DFT results

According to r2SCAN, ScZrRh in No. 63 has a shear modulus G of 50.3 GPa, an E-modulus of 130 GPa, a Poisson ratio of 0.30, a mass per unit volume of 6.97 g/cm^3, a hydrostatic bulk modulus of 105 GPa and a universal anisotropy index A^U of 0.37.